Relaxed structures from a DFT study of the ligand transfer F* + BCl3 → Cl* + BFCl2, which hands Cl to a top Al atom (originally bonded to 3 N and 3 F) on AlN(0001), with three F for every four top Al atoms

They can include metastable forms and reference structures, such as a clean host or a free molecule. Learned potentials proposed many of the starting structures, and made any amorphous part.

A slab (Al64F12H12N64), relaxed in r2SCAN+rVV10 with the first 76 atoms held:
152
Lattice="12.415 0 0 -6.2075 10.7517 0 0 0 27.5" pbc="T T F"
H 1.543 0.901 6
H 4.665 0.901 6
H 7.751 0.901 6
H 10.872 0.901 6
H 0 3.574 6
H 6.208 3.574 6
H -1.561 6.277 6
H 1.561 6.277 6
H 4.647 6.277 6
H 7.768 6.277 6
H -3.103 8.949 6
H 3.104 8.949 6
N 1.554 0.895 7.023
N 4.654 0.895 7.023
N 7.761 0.895 7.023
N 10.862 0.895 7.023
N 0 3.586 7.022
N 3.104 3.584 7.022
N 6.208 3.586 7.022
N 9.311 3.584 7.022
N -1.55 6.271 7.023
N 1.55 6.271 7.023
N 4.658 6.271 7.023
N 7.758 6.271 7.023
N -3.104 8.962 7.022
N 0 8.96 7.022
N 3.104 8.962 7.022
N 6.208 8.96 7.022
Al 0 1.792 7.617
Al 6.208 1.792 7.617
Al 3.104 1.865 7.586
Al 9.311 1.865 7.586
Al -1.615 4.443 7.586
Al 1.616 4.443 7.586
Al 4.592 4.443 7.586
Al 7.823 4.443 7.586
Al -3.104 7.168 7.617
Al 0 7.241 7.586
Al 3.104 7.168 7.617
Al 6.208 7.241 7.586
Al -4.719 9.819 7.586
Al -1.488 9.819 7.586
Al 1.488 9.819 7.586
Al 4.719 9.819 7.586
N 0 1.792 9.481
N 3.104 1.792 9.481
N 6.207 1.792 9.481
N 9.311 1.792 9.481
N -1.552 4.48 9.481
N 1.552 4.48 9.481
N 4.656 4.48 9.481
N 7.759 4.48 9.481
N -3.104 7.168 9.481
N 0 7.168 9.481
N 3.104 7.168 9.481
N 6.207 7.168 9.481
N -4.656 9.856 9.481
N -1.552 9.856 9.481
N 1.552 9.856 9.481
N 4.656 9.856 9.481
Al 1.552 0.896 10.069
Al 4.656 0.896 10.069
Al 7.759 0.896 10.069
Al 10.863 0.896 10.069
Al 0 3.584 10.069
Al 3.104 3.584 10.069
Al 6.207 3.584 10.069
Al 9.311 3.584 10.069
Al -1.552 6.272 10.069
Al 1.552 6.272 10.069
Al 4.656 6.272 10.069
Al 7.759 6.272 10.069
Al -3.104 8.96 10.069
Al 0 8.96 10.069
Al 3.104 8.96 10.069
Al 6.208 8.96 10.069
N 1.518 0.863 11.946
N 7.742 0.942 11.946
N 3.099 3.56 11.928
N -1.509 6.264 11.946
N 4.653 6.274 11.904
N 7.785 6.281 11.927
N 3.086 8.973 11.927
N 4.673 0.88 11.986
N 10.85 0.901 11.967
N 0.005 3.566 11.967
N 6.214 3.608 11.95
N 9.322 3.596 11.968
N 1.574 6.254 11.95
N -3.096 8.978 11.986
N -0.023 8.956 11.987
N 6.18 8.952 11.951
Al 3.076 1.762 12.509
Al 4.636 4.499 12.524
Al 6.201 7.142 12.524
Al -3.064 7.159 12.518
Al 3.13 7.176 12.531
Al 1.539 9.895 12.51
Al -0.011 1.778 12.608
Al 6.201 1.84 12.601
Al 9.304 1.809 12.601
Al -1.535 4.478 12.601
Al 1.564 4.455 12.575
Al 7.775 4.503 12.575
Al 0.045 7.15 12.595
Al -4.695 9.826 12.594
Al 4.628 9.858 12.575
Al -1.552 9.856 12.669
N 3.026 1.72 14.346
N 1.529 9.96 14.347
N 4.58 4.518 14.358
N -3.003 7.135 14.352
N 6.212 7.083 14.358
N 3.174 7.215 14.363
N -0.014 1.756 14.506
N 9.287 1.822 14.5
N 6.179 1.936 14.508
N 1.605 4.415 14.47
N -1.513 4.486 14.5
N 7.788 4.559 14.471
N 0.139 7.12 14.504
N -4.766 9.76 14.503
N 4.572 9.842 14.472
N -1.552 9.856 14.783
Al 3.183 3.489 14.979
Al 6.152 3.819 15.045
Al 1.782 6.201 15.046
Al 7.801 6.387 14.982
Al 6.032 8.795 15.043
Al 2.981 8.94 14.983
Al 1.53 0.818 15.064
Al 10.826 0.881 15.106
Al 7.705 0.954 15.065
Al 4.602 1.076 15.103
Al 0.031 3.562 15.106
Al 9.316 3.623 15.103
Al -1.473 6.289 15.066
Al -3.235 8.825 15.104
Al 0.182 8.915 15.101
Al 4.656 6.272 15.227
F 4.26 2.579 16.3
F 5.919 5.15 16.343
F 3.051 5.735 16.343
F -4.366 7.783 16.301
F 4.997 7.928 16.343
F 1.649 8.462 16.301
F 2.012 0.637 16.668
F 7.322 0.631 16.672
F -1.555 6.785 16.673
F 10.835 0.673 16.757
F 0.204 3.682 16.756
F 9.133 3.716 16.754

A slab (Al64BCl3F12H12N64), relaxed in r2SCAN+rVV10 with the first 76 atoms held:
156
Lattice="12.415 0 0 -6.2075 10.7517 0 0 0 27.5" pbc="T T F"
H 1.543 0.901 6
H 4.665 0.901 6
H 7.751 0.901 6
H 10.872 0.901 6
H 0 3.574 6
H 6.208 3.574 6
H -1.561 6.277 6
H 1.561 6.277 6
H 4.647 6.277 6
H 7.768 6.277 6
H -3.103 8.949 6
H 3.104 8.949 6
N 1.554 0.895 7.023
N 4.654 0.895 7.023
N 7.761 0.895 7.023
N 10.862 0.895 7.023
N 0 3.586 7.022
N 3.104 3.584 7.022
N 6.208 3.586 7.022
N 9.311 3.584 7.022
N -1.55 6.271 7.023
N 1.55 6.271 7.023
N 4.658 6.271 7.023
N 7.758 6.271 7.023
N -3.104 8.962 7.022
N 0 8.96 7.022
N 3.104 8.962 7.022
N 6.208 8.96 7.022
Al 0 1.792 7.617
Al 6.208 1.792 7.617
Al 3.104 1.865 7.586
Al 9.311 1.865 7.586
Al -1.615 4.443 7.586
Al 1.616 4.443 7.586
Al 4.592 4.443 7.586
Al 7.823 4.443 7.586
Al -3.104 7.168 7.617
Al 0 7.241 7.586
Al 3.104 7.168 7.617
Al 6.208 7.241 7.586
Al -4.719 9.819 7.586
Al -1.488 9.819 7.586
Al 1.488 9.819 7.586
Al 4.719 9.819 7.586
N 0 1.792 9.481
N 3.104 1.792 9.481
N 6.207 1.792 9.481
N 9.311 1.792 9.481
N -1.552 4.48 9.481
N 1.552 4.48 9.481
N 4.656 4.48 9.481
N 7.759 4.48 9.481
N -3.104 7.168 9.481
N 0 7.168 9.481
N 3.104 7.168 9.481
N 6.207 7.168 9.481
N -4.656 9.856 9.481
N -1.552 9.856 9.481
N 1.552 9.856 9.481
N 4.656 9.856 9.481
Al 1.552 0.896 10.069
Al 4.656 0.896 10.069
Al 7.759 0.896 10.069
Al 10.863 0.896 10.069
Al 0 3.584 10.069
Al 3.104 3.584 10.069
Al 6.207 3.584 10.069
Al 9.311 3.584 10.069
Al -1.552 6.272 10.069
Al 1.552 6.272 10.069
Al 4.656 6.272 10.069
Al 7.759 6.272 10.069
Al -3.104 8.96 10.069
Al 0 8.96 10.069
Al 3.104 8.96 10.069
Al 6.208 8.96 10.069
N 7.75 0.933 11.934
N 1.557 6.258 11.929
N 4.652 6.267 11.92
N 7.776 6.274 11.941
N 3.099 8.981 11.907
N 1.544 0.878 11.972
N 4.661 0.877 11.978
N 10.862 0.905 11.95
N 0.002 3.577 11.956
N 3.113 3.573 11.971
N 6.198 3.594 11.965
N 9.318 3.593 11.953
N -1.546 6.274 11.96
N 0 8.945 11.956
N -3.105 8.961 11.987
N 6.196 8.958 11.958
Al 6.205 7.149 12.534
Al 3.105 7.187 12.477
Al 1.553 9.886 12.493
Al -0.006 1.791 12.599
Al 3.094 1.772 12.575
Al 6.203 1.804 12.571
Al 9.315 1.807 12.577
Al -1.547 4.481 12.595
Al 1.551 4.474 12.566
Al 4.651 4.507 12.584
Al 7.771 4.487 12.563
Al 0.02 7.143 12.575
Al -3.095 7.161 12.604
Al -4.678 9.834 12.626
Al -1.537 9.828 12.61
Al 4.637 9.866 12.556
N 3.101 7.244 14.285
N 1.559 9.943 14.327
N 7.758 4.481 14.444
N 6.189 7.1 14.379
N 4.583 9.858 14.438
N -0.014 1.79 14.476
N 3.103 1.759 14.473
N 6.183 1.829 14.475
N 9.307 1.812 14.454
N -1.541 4.483 14.478
N 1.579 4.472 14.452
N 4.645 4.536 14.507
N -3.09 7.147 14.485
N 0.082 7.113 14.468
N -4.737 9.786 14.551
N -1.474 9.802 14.555
Al 4.666 0.869 15.015
Al 7.767 0.922 15.044
Al 3.108 3.577 15
Al 6.21 3.631 14.987
Al 1.712 6.266 15.049
Al 6.043 8.842 15.008
Al 0.186 8.894 15.004
Al 3.005 8.949 14.989
Al 1.502 0.864 15.128
Al 10.841 0.895 15.086
Al 0.008 3.587 15.103
Al 9.318 3.594 15.09
Al -1.515 6.268 15.113
Al 7.743 6.272 15.053
Al 4.544 6.407 15.124
Al -3.113 8.914 15.154
F 1.64 8.392 16.247
F 3.027 5.88 16.319
F 4.822 7.959 16.269
F 7.592 0.638 16.678
F 10.828 0.645 16.727
F 9.16 3.591 16.738
F 0.219 3.731 16.74
F 7.459 6.336 16.695
F -1.34 6.48 16.748
F 1.59 0.957 16.777
F 3.387 3.314 16.816
F -3.046 9.03 16.804
Cl 4.581 0.937 17.317
Cl 6.046 3.664 17.301
B 4.385 2.783 17.733
Cl 3.961 3.036 19.403

A slab (Al64BCl3F12H12N64), relaxed in r2SCAN+rVV10 with the first 76 atoms held:
156
Lattice="12.415 0 0 -6.2075 10.7517 0 0 0 27.5" pbc="T T F"
H 1.543 0.901 6
H 4.665 0.901 6
H 7.751 0.901 6
H 10.872 0.901 6
H 0 3.574 6
H 6.208 3.574 6
H -1.561 6.277 6
H 1.561 6.277 6
H 4.647 6.277 6
H 7.768 6.277 6
H -3.103 8.949 6
H 3.104 8.949 6
N 1.554 0.895 7.023
N 4.654 0.895 7.023
N 7.761 0.895 7.023
N 10.862 0.895 7.023
N 0 3.586 7.022
N 3.104 3.584 7.022
N 6.208 3.586 7.022
N 9.311 3.584 7.022
N -1.55 6.271 7.023
N 1.55 6.271 7.023
N 4.658 6.271 7.023
N 7.758 6.271 7.023
N -3.104 8.962 7.022
N 0 8.96 7.022
N 3.104 8.962 7.022
N 6.208 8.96 7.022
Al 0 1.792 7.617
Al 6.208 1.792 7.617
Al 3.104 1.865 7.586
Al 9.311 1.865 7.586
Al -1.615 4.443 7.586
Al 1.616 4.443 7.586
Al 4.592 4.443 7.586
Al 7.823 4.443 7.586
Al -3.104 7.168 7.617
Al 0 7.241 7.586
Al 3.104 7.168 7.617
Al 6.208 7.241 7.586
Al -4.719 9.819 7.586
Al -1.488 9.819 7.586
Al 1.488 9.819 7.586
Al 4.719 9.819 7.586
N 0 1.792 9.481
N 3.104 1.792 9.481
N 6.207 1.792 9.481
N 9.311 1.792 9.481
N -1.552 4.48 9.481
N 1.552 4.48 9.481
N 4.656 4.48 9.481
N 7.759 4.48 9.481
N -3.104 7.168 9.481
N 0 7.168 9.481
N 3.104 7.168 9.481
N 6.207 7.168 9.481
N -4.656 9.856 9.481
N -1.552 9.856 9.481
N 1.552 9.856 9.481
N 4.656 9.856 9.481
Al 1.552 0.896 10.069
Al 4.656 0.896 10.069
Al 7.759 0.896 10.069
Al 10.863 0.896 10.069
Al 0 3.584 10.069
Al 3.104 3.584 10.069
Al 6.207 3.584 10.069
Al 9.311 3.584 10.069
Al -1.552 6.272 10.069
Al 1.552 6.272 10.069
Al 4.656 6.272 10.069
Al 7.759 6.272 10.069
Al -3.104 8.96 10.069
Al 0 8.96 10.069
Al 3.104 8.96 10.069
Al 6.208 8.96 10.069
N 1.512 0.879 11.94
N 4.665 0.889 11.948
N 7.744 0.929 11.915
N 3.104 3.576 11.948
N 6.206 3.613 11.946
N 3.096 8.943 11.919
N 6.219 8.947 11.94
N 10.841 0.888 11.95
N 0.003 3.561 11.975
N 9.319 3.59 11.952
N -1.538 6.271 11.96
N 1.564 6.256 11.982
N 4.644 6.286 11.968
N 7.778 6.29 11.954
N -3.075 8.976 11.975
N -0.009 8.953 11.956
Al 3.079 1.76 12.503
Al 6.202 1.815 12.535
Al 4.639 4.49 12.543
Al 7.779 4.494 12.541
Al 4.648 9.828 12.526
Al 1.555 9.878 12.482
Al -0.035 1.764 12.614
Al 9.291 1.796 12.563
Al -1.54 4.477 12.594
Al 1.555 4.453 12.617
Al -3.072 7.185 12.578
Al 0.016 7.165 12.605
Al 3.09 7.192 12.617
Al 6.213 7.17 12.554
Al -4.651 9.844 12.581
Al -1.522 9.869 12.644
N 3.045 1.704 14.332
N 1.566 9.946 14.286
N 9.244 1.798 14.447
N 6.192 1.893 14.399
N 7.776 4.514 14.429
N 4.644 9.767 14.364
N -0.107 1.699 14.524
N 1.596 4.391 14.524
N -1.541 4.473 14.476
N 4.637 4.503 14.452
N 6.221 7.137 14.458
N -3.067 7.188 14.46
N 0.043 7.167 14.499
N 3.108 7.222 14.533
N -4.653 9.812 14.46
N -1.464 9.911 14.615
Al 6.217 3.644 14.948
Al 10.699 0.756 15.006
Al 7.673 0.888 15.042
Al 3.17 3.433 15.011
Al 4.642 6.298 14.989
Al 7.807 6.298 14.961
Al 6.188 8.951 15.037
Al 1.515 0.847 15.059
Al 4.658 1.037 15.081
Al -0.02 3.523 15.139
Al 9.321 3.576 15.069
Al -1.517 6.272 15.103
Al -3.072 8.981 15.131
Al 0.191 8.977 15.086
Al 2.997 9.089 15.141
Al 1.583 6.233 15.165
F 4.268 2.493 16.288
F 1.513 8.619 16.335
F 3.395 10.644 16.287
F 6.768 0.491 16.469
F 1.767 0.987 16.695
F 9.091 3.414 16.713
F 5.939 8.936 16.688
F -0.069 3.457 16.788
F 6.358 3.974 16.769
F 1.832 5.964 16.788
F -1.549 6.345 16.757
F -3.113 8.924 16.787
Cl 4.708 6.039 17.3
Cl 7.799 6.232 17.27
B 6.347 5.1 17.699
Cl 6.379 4.583 19.364

A slab (Al64BCl3F12H12N64), relaxed in r2SCAN+rVV10 with the first 76 atoms held:
156
Lattice="12.415 0 0 -6.2075 10.7517 0 0 0 27.5" pbc="T T F"
H 1.543 0.901 6
H 4.665 0.901 6
H 7.751 0.901 6
H 10.872 0.901 6
H 0 3.574 6
H 6.208 3.574 6
H -1.561 6.277 6
H 1.561 6.277 6
H 4.647 6.277 6
H 7.768 6.277 6
H -3.103 8.949 6
H 3.104 8.949 6
N 1.554 0.895 7.023
N 4.654 0.895 7.023
N 7.761 0.895 7.023
N 10.862 0.895 7.023
N 0 3.586 7.022
N 3.104 3.584 7.022
N 6.208 3.586 7.022
N 9.311 3.584 7.022
N -1.55 6.271 7.023
N 1.55 6.271 7.023
N 4.658 6.271 7.023
N 7.758 6.271 7.023
N -3.104 8.962 7.022
N 0 8.96 7.022
N 3.104 8.962 7.022
N 6.208 8.96 7.022
Al 0 1.792 7.617
Al 6.208 1.792 7.617
Al 3.104 1.865 7.586
Al 9.311 1.865 7.586
Al -1.615 4.443 7.586
Al 1.616 4.443 7.586
Al 4.592 4.443 7.586
Al 7.823 4.443 7.586
Al -3.104 7.168 7.617
Al 0 7.241 7.586
Al 3.104 7.168 7.617
Al 6.208 7.241 7.586
Al -4.719 9.819 7.586
Al -1.488 9.819 7.586
Al 1.488 9.819 7.586
Al 4.719 9.819 7.586
N 0 1.792 9.481
N 3.104 1.792 9.481
N 6.207 1.792 9.481
N 9.311 1.792 9.481
N -1.552 4.48 9.481
N 1.552 4.48 9.481
N 4.656 4.48 9.481
N 7.759 4.48 9.481
N -3.104 7.168 9.481
N 0 7.168 9.481
N 3.104 7.168 9.481
N 6.207 7.168 9.481
N -4.656 9.856 9.481
N -1.552 9.856 9.481
N 1.552 9.856 9.481
N 4.656 9.856 9.481
Al 1.552 0.896 10.069
Al 4.656 0.896 10.069
Al 7.759 0.896 10.069
Al 10.863 0.896 10.069
Al 0 3.584 10.069
Al 3.104 3.584 10.069
Al 6.207 3.584 10.069
Al 9.311 3.584 10.069
Al -1.552 6.272 10.069
Al 1.552 6.272 10.069
Al 4.656 6.272 10.069
Al 7.759 6.272 10.069
Al -3.104 8.96 10.069
Al 0 8.96 10.069
Al 3.104 8.96 10.069
Al 6.208 8.96 10.069
N 1.532 0.865 11.92
N 4.666 0.882 11.942
N 7.742 0.941 11.93
N 3.112 3.598 11.907
N 1.556 6.287 11.941
N 3.098 8.956 11.939
N 10.852 0.884 11.962
N 0.012 3.557 11.955
N 6.202 3.591 11.966
N 9.328 3.592 11.968
N -1.539 6.255 11.969
N 4.652 6.278 11.961
N 7.771 6.279 11.961
N -3.085 8.961 11.984
N -0.018 8.962 11.955
N 6.194 8.959 11.971
Al 3.089 1.791 12.455
Al 1.569 4.484 12.526
Al 1.54 9.892 12.472
Al 0.004 1.755 12.576
Al 6.179 1.797 12.594
Al 9.306 1.796 12.583
Al -1.519 4.459 12.614
Al 4.635 4.479 12.564
Al 7.771 4.477 12.566
Al -3.078 7.167 12.592
Al 0.006 7.171 12.58
Al 3.096 7.174 12.564
Al 6.212 7.171 12.565
Al -4.655 9.841 12.597
Al 4.632 9.849 12.601
Al -1.54 9.871 12.654
N 3.043 1.813 14.242
N 1.54 9.961 14.289
N 1.608 4.508 14.366
N 0.018 1.698 14.459
N 6.133 1.824 14.494
N 9.291 1.792 14.463
N -1.449 4.414 14.533
N 4.613 4.496 14.464
N 7.761 4.477 14.46
N -3.065 7.143 14.473
N 6.213 7.149 14.469
N 0.031 7.182 14.472
N 3.11 7.182 14.466
N -4.667 9.816 14.485
N 4.568 9.816 14.515
N -1.487 9.892 14.622
Al 1.658 0.873 15.045
Al 7.707 0.927 15.03
Al 0.185 3.485 15.008
Al 6.167 3.604 14.996
Al 4.644 6.276 14.972
Al 7.793 6.275 14.982
Al 0.153 8.971 15.031
Al 2.935 8.967 14.996
Al 10.839 0.881 15.092
Al 3.058 3.471 15.089
Al 9.346 3.563 15.104
Al -1.498 6.248 15.112
Al 1.568 6.245 15.082
Al 6.174 8.961 15.099
Al 4.463 1.026 15.166
Al -3.083 8.959 15.18
F 2.929 0.466 16.308
F 4.235 2.61 16.296
F 1.488 2.896 16.255
F 1.598 8.588 16.282
F 7.46 0.657 16.664
F 10.939 0.955 16.748
F 1.756 5.875 16.703
F 9.202 3.572 16.757
F 6.35 3.974 16.812
F -1.407 6.24 16.767
F -3.092 8.636 16.809
F 6.085 8.886 16.757
Cl 4.675 6.053 17.284
Cl 7.764 6.239 17.296
B 6.324 5.109 17.719
Cl 6.312 4.624 19.396

A slab (Al64ClF11H12N64), relaxed in r2SCAN+rVV10 with the first 76 atoms held:
152
Lattice="12.415 0 0 -6.2075 10.7517 0 0 0 27.5" pbc="T T F"
H 1.543 0.901 6
H 4.665 0.901 6
H 7.751 0.901 6
H 10.872 0.901 6
H 0 3.574 6
H 6.208 3.574 6
H -1.561 6.277 6
H 1.561 6.277 6
H 4.647 6.277 6
H 7.768 6.277 6
H -3.103 8.949 6
H 3.104 8.949 6
N 1.554 0.895 7.023
N 4.654 0.895 7.023
N 7.761 0.895 7.023
N 10.862 0.895 7.023
N 0 3.586 7.022
N 3.104 3.584 7.022
N 6.208 3.586 7.022
N 9.311 3.584 7.022
N -1.55 6.271 7.023
N 1.55 6.271 7.023
N 4.658 6.271 7.023
N 7.758 6.271 7.023
N -3.104 8.962 7.022
N 0 8.96 7.022
N 3.104 8.962 7.022
N 6.208 8.96 7.022
Al 0 1.792 7.617
Al 6.208 1.792 7.617
Al 3.104 1.865 7.586
Al 9.311 1.865 7.586
Al -1.615 4.443 7.586
Al 1.616 4.443 7.586
Al 4.592 4.443 7.586
Al 7.823 4.443 7.586
Al -3.104 7.168 7.617
Al 0 7.241 7.586
Al 3.104 7.168 7.617
Al 6.208 7.241 7.586
Al -4.719 9.819 7.586
Al -1.488 9.819 7.586
Al 1.488 9.819 7.586
Al 4.719 9.819 7.586
N 0 1.792 9.481
N 3.104 1.792 9.481
N 6.207 1.792 9.481
N 9.311 1.792 9.481
N -1.552 4.48 9.481
N 1.552 4.48 9.481
N 4.656 4.48 9.481
N 7.759 4.48 9.481
N -3.104 7.168 9.481
N 0 7.168 9.481
N 3.104 7.168 9.481
N 6.207 7.168 9.481
N -4.656 9.856 9.481
N -1.552 9.856 9.481
N 1.552 9.856 9.481
N 4.656 9.856 9.481
Al 1.552 0.896 10.069
Al 4.656 0.896 10.069
Al 7.759 0.896 10.069
Al 10.863 0.896 10.069
Al 0 3.584 10.069
Al 3.104 3.584 10.069
Al 6.207 3.584 10.069
Al 9.311 3.584 10.069
Al -1.552 6.272 10.069
Al 1.552 6.272 10.069
Al 4.656 6.272 10.069
Al 7.759 6.272 10.069
Al -3.104 8.96 10.069
Al 0 8.96 10.069
Al 3.104 8.96 10.069
Al 6.208 8.96 10.069
N -0.006 3.567 11.943
N 6.191 3.577 11.935
N -1.519 6.272 11.923
N 1.577 6.266 11.931
N 4.665 6.277 11.934
N 7.773 6.272 11.907
N 3.094 8.972 11.943
N 1.544 0.886 11.978
N 4.651 0.874 11.994
N 7.756 0.937 11.954
N 10.85 0.899 11.98
N 3.11 3.568 11.955
N 9.323 3.598 11.951
N -3.11 8.97 11.965
N -0.014 8.959 11.965
N 6.19 8.952 11.978
Al 1.546 4.466 12.513
Al 4.659 4.495 12.549
Al 7.746 4.487 12.512
Al -3.085 7.155 12.498
Al 0.03 7.157 12.548
Al 3.123 7.179 12.527
Al 1.537 9.891 12.528
Al -0.008 1.784 12.606
Al 3.099 1.78 12.606
Al 6.192 1.802 12.605
Al 9.308 1.828 12.614
Al -1.538 4.496 12.562
Al 6.236 7.138 12.562
Al -4.677 9.84 12.616
Al 4.635 9.858 12.607
Al -1.56 9.831 12.656
N 7.71 4.5 14.346
N -3.037 7.116 14.309
N 1.54 4.461 14.375
N 4.639 4.538 14.431
N 0.11 7.112 14.427
N 6.288 7.06 14.429
N 3.135 7.193 14.389
N 1.514 9.943 14.374
N -0.016 1.793 14.49
N 3.088 1.816 14.525
N 6.169 1.833 14.493
N 9.302 1.911 14.539
N -1.516 4.537 14.451
N -4.726 9.803 14.529
N 4.581 9.84 14.524
N -1.565 9.768 14.632
Al 3.099 3.653 14.949
Al -0.003 3.597 15.049
Al 6.194 3.652 15.027
Al 9.282 3.781 14.996
Al 1.662 6.225 14.98
Al 2.96 8.944 15.028
Al 1.519 0.872 15.131
Al 10.836 0.919 15.132
Al 7.737 0.954 15.08
Al 7.911 6.259 15.093
Al -1.515 6.352 15.054
Al 4.663 6.355 15.095
Al -3.208 8.787 15.1
Al 6.099 8.811 15.088
Al 0.114 8.874 15.088
Al 4.649 0.887 15.165
F 9.063 5.175 16.278
F -4.32 7.847 16.318
F 4.97 7.879 16.337
F 1.605 8.389 16.29
F -1.459 7.377 16.466
F 7.743 0.709 16.724
F 0.053 3.892 16.692
F 6.226 4.089 16.651
F 1.565 0.77 16.785
F 10.845 0.805 16.786
F 4.639 0.94 16.82
Cl 2.967 5.351 16.824

A slab (Al64BCl3F12H12N64), relaxed in r2SCAN+rVV10 with the first 76 atoms held:
156
Lattice="12.415 0 0 -6.2075 10.7517 0 0 0 27.5" pbc="T T F"
H 1.543 0.901 6
H 4.665 0.901 6
H 7.751 0.901 6
H 10.872 0.901 6
H 0 3.574 6
H 6.208 3.574 6
H -1.561 6.277 6
H 1.561 6.277 6
H 4.647 6.277 6
H 7.768 6.277 6
H -3.103 8.949 6
H 3.104 8.949 6
N 1.554 0.895 7.023
N 4.654 0.895 7.023
N 7.761 0.895 7.023
N 10.862 0.895 7.023
N 0 3.586 7.022
N 3.104 3.584 7.022
N 6.208 3.586 7.022
N 9.311 3.584 7.022
N -1.55 6.271 7.023
N 1.55 6.271 7.023
N 4.658 6.271 7.023
N 7.758 6.271 7.023
N -3.104 8.962 7.022
N 0 8.96 7.022
N 3.104 8.962 7.022
N 6.208 8.96 7.022
Al 0 1.792 7.617
Al 6.208 1.792 7.617
Al 3.104 1.865 7.586
Al 9.311 1.865 7.586
Al -1.615 4.443 7.586
Al 1.616 4.443 7.586
Al 4.592 4.443 7.586
Al 7.823 4.443 7.586
Al -3.104 7.168 7.617
Al 0 7.241 7.586
Al 3.104 7.168 7.617
Al 6.208 7.241 7.586
Al -4.719 9.819 7.586
Al -1.488 9.819 7.586
Al 1.488 9.819 7.586
Al 4.719 9.819 7.586
N 0 1.792 9.481
N 3.104 1.792 9.481
N 6.207 1.792 9.481
N 9.311 1.792 9.481
N -1.552 4.48 9.481
N 1.552 4.48 9.481
N 4.656 4.48 9.481
N 7.759 4.48 9.481
N -3.104 7.168 9.481
N 0 7.168 9.481
N 3.104 7.168 9.481
N 6.207 7.168 9.481
N -4.656 9.856 9.481
N -1.552 9.856 9.481
N 1.552 9.856 9.481
N 4.656 9.856 9.481
Al 1.552 0.896 10.069
Al 4.656 0.896 10.069
Al 7.759 0.896 10.069
Al 10.863 0.896 10.069
Al 0 3.584 10.069
Al 3.104 3.584 10.069
Al 6.207 3.584 10.069
Al 9.311 3.584 10.069
Al -1.552 6.272 10.069
Al 1.552 6.272 10.069
Al 4.656 6.272 10.069
Al 7.759 6.272 10.069
Al -3.104 8.96 10.069
Al 0 8.96 10.069
Al 3.104 8.96 10.069
Al 6.208 8.96 10.069
N 7.753 0.916 11.947
N -0.021 3.562 11.935
N -1.561 6.27 11.948
N 1.535 6.258 11.914
N 4.655 6.28 11.93
N 3.114 8.958 11.921
N 1.558 0.901 11.967
N 4.662 0.893 11.986
N 10.858 0.887 11.958
N 3.108 3.581 11.952
N 6.205 3.588 11.952
N 9.305 3.584 11.95
N 7.759 6.283 11.961
N -3.081 8.968 11.98
N 0.014 8.955 11.959
N 6.212 8.961 11.972
Al 1.529 4.464 12.509
Al 0 7.153 12.548
Al 3.083 7.164 12.491
Al 1.582 9.872 12.539
Al -0.011 1.78 12.592
Al 3.109 1.8 12.607
Al 6.213 1.807 12.609
Al 9.311 1.796 12.591
Al -1.56 4.472 12.572
Al 4.658 4.498 12.558
Al 7.76 4.478 12.564
Al -3.097 7.168 12.57
Al 6.191 7.164 12.57
Al -4.649 9.863 12.579
Al -1.51 9.855 12.614
Al 4.641 9.851 12.589
N 3.025 7.134 14.308
N -1.563 4.479 14.444
N 1.501 4.455 14.36
N 4.646 4.55 14.432
N 7.758 4.508 14.445
N 0.011 7.119 14.431
N 1.636 9.888 14.383
N -0.017 1.769 14.465
N 3.115 1.844 14.524
N 6.216 1.84 14.497
N 9.314 1.808 14.474
N 6.18 7.15 14.485
N -3.105 7.172 14.468
N -4.636 9.845 14.48
N 4.634 9.816 14.482
N -1.448 9.818 14.561
Al 3.081 3.688 14.973
Al 1.572 6.22 14.975
Al 7.753 6.273 14.971
Al 0.213 8.888 15.028
Al -3.058 8.965 15.014
Al 6.188 8.952 15.021
Al 1.541 0.92 15.12
Al 7.775 0.897 15.081
Al 10.842 0.875 15.104
Al -0.025 3.566 15.054
Al 6.194 3.648 15.083
Al 9.308 3.594 15.091
Al -1.537 6.248 15.072
Al 4.527 6.365 15.092
Al 3.081 8.831 15.126
Al 4.694 0.924 15.151
F 4.26 7.861 16.303
F 1.484 8.284 16.282
F 7.663 0.599 16.711
F 10.834 0.652 16.747
F 0.175 3.706 16.694
F 9.226 3.755 16.734
F 6.071 4.022 16.706
F -1.438 6.471 16.718
F 1.533 0.805 16.77
F 4.605 0.855 16.802
Cl 2.918 5.251 16.809
F 7.728 6.692 16.792
F 6.628 8.725 16.822
Cl -3.161 8.89 17.317
B 7.62 7.947 17.556
Cl 7.2 7.681 19.219
